First-principles data

Lu2Si4TaNbO16 in P-4m2 by r²SCAN (remark: doubtful: it includes the strain energy of another functional's geometry) -> energy relative to the composition-weighted average of LuSi2NbO8 and LuSi2TaO8 in their I-4m2 forms 0.052 meV per atom